First-principles data

B absorbed interstitially just under the Al-terminated NiAl(100) surface, 1.5 boron atoms per nm², in the most stable of the sites lying 2.15 to 4.3 Å under the surface / r²SCAN+rVV10 on rescaled rev-vdW-DF2 geometries (remark: the same calculation in rev-vdW-DF2 missed its lab check on pure metals; the clean slab may be magnetic; run without spin, though it may be magnetic) / B absorption energy E$_{abs}$ referenced to gas-phase BH$_{3}$ − 3/2 H$_{2}$ (negative values are exothermic): 1.76 eV
B absorbed interstitially just under the Sc-terminated ScSi(010) surface, axes c < a < b, 1.7×10¹⁴ B atoms/cm², most stable site 2.15–4.3 Å deep / rev-vdW-DF2 (remark: this method missed its lab check on pure metals) / B absorption energy E$_{abs}$ referenced to gas-phase BH$_{3}$ − 3/2 H$_{2}$ (negative values are exothermic): 0.26 eV / ΔE vs. B(ads): -0.36 eV
interstitial F in the Ir(100) subsurface, 1.7 fluorine atoms per nm², in the most stable of the sites lying 2.15 to 4.3 Å under the surface / r²SCAN+rVV10 on rescaled rev-vdW-DF2 geometries (remark: the same calculation in rev-vdW-DF2 missed its lab check on pure metals; the real surface reconstructs, unlike this one) / fluorine incorporation energy for μ_F = E(HF) − ½ E(H$_{2}$) (gas-phase references, negative if exothermic): 6.45 eV / ΔE vs. F(ads): 6.64 eV
subsurface interstitial P under the Si/Ti-terminated Ti5Si3(0001) surface, 2.1 P atoms/nm², most stable site up to 2.15 Å deep / rev-vdW-DF2 (remark: this method missed its lab check on pure metals) / P absorption energy E$_{abs}$ referenced to gas-phase PH$_{3}$ − 3/2 H$_{2}$ (negative values are exothermic): -2.63 eV / ΔE vs. P(ads): -0.57 eV
subsurface interstitial H under the N-terminated ε-TaN(10$\bar{1}$1) surface, most stable subsurface site within 2.15 Å of the surface, 1.2 H per nm² / rev-vdW-DF2 (remark: this method missed its lab check on pure metals) / E$_{abs}$(H) vs. ½ H$_{2}$(g) (exothermic if < 0): 0.36 eV / ΔE vs. H(ads): 1.32 eV
subsurface interstitial C under the Al-terminated γ-TiAl(110) surface, indices of the four-atom cell, 1.5 C atoms/nm², most stable site up to 2.15 Å deep / BEEF-vdW on rescaled rev-vdW-DF2 geometries (remark: the same calculation in rev-vdW-DF2 missed its lab check on pure metals) / C incorporation energy referenced to gaseous CH$_{4}$ minus 2 H$_{2}$ (negative means exothermic): 0.54 eV / ΔE vs. C(ads): -0.80 eV